First-principles data

## CsCl-type TlI in Pm-3m, (110) surface, 5.9 Å film
LDA results
ionization potential: 5.7 eV
experiment: TlI (Cmcm): ionisation energy = 5.6 eV (p-type)

## TaIrCo2 in P4/mmm, Ag substituting for Ir, 1 in 8
PET-MAD-S 1.6 (machine-learned potential) results
substitution energy E_sub: 2.1 eV

## ordered ZnS0.6Se0.4 in R3m, no. 160, gallium replacing zinc (site 2 of 5), dopant: Ga, 20%
PBEsol results
a: 3.961 Å
unit cell dimension c: 46.95 Å
average distance from the impurity site to the 4 nearest atoms: 2.413 Å
change in cell volume per atom: 3.823 %

## TiS2 in P-3m1, no. 164, ultrathin sheet, 2 ML
LDA results
remark: doubtful
N(E) within ~0.2 eV of E_F: 0.167 states/eV per atom

## ordered In0.5Ga0.5P(110) slab in Pmn2_1, no. 31, 10.7 Å thick layer
PBE results
ionization potential: 4.7 eV

## ordered Hf0.25Zr0.75 in P6_3/mmc, no. 194
PET-MAD-S 1.6 (machine-learned potential) results
mean atomic volume: 23 Å³/atom

## tetragonal WO3 in P4/ncc, no. 130
r²SCAN+rVV10 results
ΔH_f: -2.3 eV per atom
experiment: WO3 (P21/c): formation enthalpy = -195.7 kcal/mol, or -2.122 eV/atom (298 K)

## L10 FePt(110) slab, 5.7 Å thick layer
PBE results
electron work function: 5.0 eV